Ba1 In1 Sr1 (F-43m); HISS; elastic stiffness coefficient c44: 4.78 GPa; Voigt-Reuss-Hill Poisson ratio ν_VRH: 0.333; polycrystalline P-wave velocity: 2.614 km s⁻¹; polycrystalline transverse sound velocity: 1.308 km s⁻¹; Debye temperature derived from elastic moduli: 119.9 K
Mo2 Ta1 (P4/mmm); BEEF-vdW; computed Eg: 0.00 eV